First-principles data

complex of one oxygen vacancy and 2 hydrogen atoms near the a-HfO₂/a-SiO₂ interface, at a depth of 0.8 Å in amorphous SiO₂ from interface 1 by HISS (remark: one site in one model; the passivant doesn't stay bonded at the defect; an unsure charge correction; the same calculation in HSE06 missed its lab check) → transition level above valence band of amorphous HfO2 (+4/+2) 2.37 eV
near-interfacial V_O in an amorphous HfO₂/Al₂O₃ bilayer, both layers amorphous, site in the amorphous HfO₂ film, 5.5 Å off interface 1, CN = 3 (Hf) by r2SCAN (remark: one site in one model; the glass itself may hold the carrier; not converged with the cell's size; a lower structure may be missing; the same calculation in HSE06 missed its lab check) → transition level above valence band of amorphous HfO2 (+2/0) 3.57 eV